First-principles data

rhombohedral ScTlF6 (R-3) by TASK (remark: doubtful) -> electron effective mass m* 1.41 m0
tetragonal CaC4O4 (I41/amd), [100] axis strained uniaxially by -0.8% by TM -> electron effective mass m* 2.13 m0
trigonal W3S2Se2Te2 (P3m1), at 1 GPa by TASK -> electron effective mass m* 0.61 m0
monoclinic AlGa2P3 (Cm), (010) biaxial strain, ε∥ = +2%, ε⊥ = 0 by DFT (PBEsol) -> electron effective mass m* 0.28 m0
tetragonal CdRb2GeSe4 (I-4), [100]–[001] shear strain: +3% by DFT (PBEsol) -> electron effective mass m* 0.27 m0
SnPtSe4 (Imma) by DFT (PBEsol) (remark: doubtful: the gap is so narrow that the bands may be inverted) -> electron effective mass m* 0.34 m0
monoclinic GaInBa2O5 (Cm), +0.5% equibiaxial strain in (001) by DFT-LDA -> electron effective mass m* 0.31 m0
AlB4N5 (I-4m2), -0.5% biaxial strain in the (100) plane by GFN1-xTB (tight binding) (remark: doubtful) -> electron effective mass m* 2.21 m0
ilmenite-type MgSiO3, [1-100] axis strained uniaxially by -4.5% by AK13 -> electron effective mass m* 0.48 m0
zinc-blende CdS, [110]–[001] shear strain: +0.75% by DFT-LDA -> electron effective mass m* 0.10 m0 [lab value: unstrained CdS (P63mc): electron mass 0.2 m_e (300 K)]
C4H16Cl6N2Pt (Immm), -2.4% uniaxial strain along [100], other dimensions held by rVV10 (remark: doubtful) -> electron effective mass m* 1.40 m0
triclinic Mo2TiHfO10 (P-1), [001] axis strained uniaxially by +2.4% by DFT (PBEsol) -> electron effective mass m* 1.01 m0
monoclinic Cd2Pb3S2Te3 (Cm) by DFT (PBEsol) (remark: doubtful: the gap is so narrow that the bands may be inverted) -> electron effective mass m* 0.17 m0
RbKCu2C4 (P-4m2), at 2 GPa by MGGAC -> electron effective mass m* 0.38 m0
tetragonal BiOBr by mTASK -> electron effective mass m* 0.38 m0
trirutile-type Ta2MgO6 by HSE06 hybrid DFT -> electron effective mass m* 1.48 m0